{"compound": "rhombohedral Ti2Pt3Cu3", "space_group": "R32", "system": "substitutional Pd impurity at the Pt site, 1 in 12", "method": "vdW-DF2", "remark": "doubtful: it includes the strain energy of another functional's geometry", "substitution energy [eV]": 0.47}
{"compound": "cubic TaCo2", "space_group": "Fd-3m", "system": "substitutional In impurity at the Co site, 1 in 16", "method": "SevenNet-l3i5 (machine-learned potential)", "substitution energy [eV]": 1.68}
{"compound": "ZrPdSi", "space_group": "Pnma", "system": "Ti substituting for Zr, 1 in 8", "method": "LDA", "remark": "doubtful: it includes the strain energy of another functional's geometry", "substitution energy [eV]": 0.63}
{"compound": "Cu2InAlS3Se", "space_group": "P1", "system": "Hg substituting for Cu (site 1 of 2), 1 in 8", "method": "TM", "remark": "doubtful: it includes the strain energy of another functional's geometry", "substitution energy [eV]": 1.45}
{"compound": "triclinic ordered Mg0.5Hg0.5S", "space_group": "P1", "system": "substitutional Ag impurity at the Mg site (site 1 of 2), 1 in 8", "method": "r²SCAN+SOC", "remark": "doubtful: it includes the strain energy of another functional's geometry", "substitution energy [eV]": 3.98}
{"compound": "monoclinic FePSe", "space_group": "P2_1/c", "system": "substitutional Si impurity at the P site, 1 in 12", "method": "WC", "remark": "doubtful: it includes the strain energy of another functional's geometry", "substitution energy [eV]": 0.81}
{"compound": "tetragonal Li2TlI3", "space_group": "P-4m2", "system": "substitutional Cd impurity at the Tl site, 1 in 4", "method": "LDA", "remark": "doubtful: it includes the strain energy of another functional's geometry", "substitution energy [eV]": 1.71}
{"compound": "monoclinic Cu2SnTe3", "space_group": "Cm", "system": "substitutional Zn impurity at the Cu site, 1 in 10", "method": "PET-OMAD-S (machine-learned potential)", "substitution energy [eV]": -0.37}
{"compound": "L10 CoPt", "system": "substitutional Be impurity at the Pt site, 1 in 16", "method": "HSE06", "substitution energy [eV]": 1.22}
{"compound": "triclinic ordered ReS0.5Se1.5", "space_group": "P-1", "system": "substitutional Sb impurity at the Se site (site 2 of 3), 1 in 18", "method": "r²SCAN+D3(BJ)", "substitution energy [eV]": 1.92}
{"compound": "hexagonal Mn3Ge", "space_group": "P63/mmc", "system": "Zn substituting for Ge, 1 in 6", "method": "PBEsol", "substitution energy [eV]": 1.14}
{"compound": "MnGa4", "space_group": "R-3m", "system": "Ru substituting for Mn, 1 in 6", "method": "MACE-MPA-0 (machine-learned potential)", "substitution energy [eV]": -0.42}
{"compound": "tetragonal Ta6VRu", "space_group": "I4/mmm", "system": "substitutional Sn impurity at the vanadium site, 1 in 4", "method": "PET-OMat-S (machine-learned potential)", "substitution energy [eV]": 1.07}
{"compound": "monoclinic Ga4VO8", "space_group": "C2/m", "system": "substitutional Co impurity at the Ga site (4-fold site), 1 in 8", "method": "r²SCAN", "substitution energy [eV]": 2.52}
{"compound": "tetragonal Mg2PtSn", "space_group": "P4/mmm", "system": "substitutional Cu impurity at the Pt site, 1 in 8", "method": "r²SCAN", "substitution energy [eV]": 1.69}
{"compound": "orthorhombic Cd2GeAs4", "space_group": "Pnma", "system": "substitutional Cu impurity at the Cd site, 1 in 8", "method": "r²SCAN+rVV10", "remark": "doubtful: it includes the strain energy of another functional's geometry", "substitution energy [eV]": 0.75}
{"compound": "orthorhombic NbRh", "space_group": "Pmma", "system": "substitutional Co impurity at the Rh site (site 2 of 2), 1 in 12", "method": "r²SCAN", "substitution energy [eV]": 1.18}
{"compound": "tetragonal ordered In0.4Al0.6P0.2As0.8", "space_group": "I-4m2", "system": "substitutional Si impurity at the As site (site 1 of 2), 1 in 12", "method": "HSE06", "remark": "doubtful: it includes the strain energy of another functional's geometry", "substitution energy [eV]": 2.25}
{"compound": "tetragonal La2AgAl7", "space_group": "P4mm", "system": "substitutional Pb impurity at the Al site (site 4 of 5), 1 in 28", "method": "SCAN+rVV10", "remark": "doubtful: it includes the strain energy of another functional's geometry", "substitution energy [eV]": 0.69}
{"compound": "YSc2InN", "space_group": "P2/m", "system": "W substituting for Sc, 1 in 12", "method": "SevenNet-l3i5 (machine-learned potential)", "substitution energy [eV]": 2.61}
{"compound": "Mg2ZnSb2", "space_group": "P3m1", "system": "Ga substituting for Zn, 1 in 9", "method": "LDA", "remark": "doubtful: it includes the strain energy of another functional's geometry", "substitution energy [eV]": 0.10}
{"compound": "Pb4SnSTe4", "space_group": "Cm", "system": "As substituting for Te (site 4 of 4), 1 in 12", "method": "rVV10", "substitution energy [eV]": 1.07}
{"compound": "La2IrRhP2O2", "space_group": "P-4m2", "system": "Mn substituting for Rh, 1 in 4", "method": "r²SCAN", "remark": "doubtful", "substitution energy [eV]": -0.13}
{"compound": "tetragonal CaAgAl6", "space_group": "P4/mmm", "system": "substitutional Ge impurity at the Al site (4-fold site), 1 in 24", "method": "PBEsol", "substitution energy [eV]": 0.28}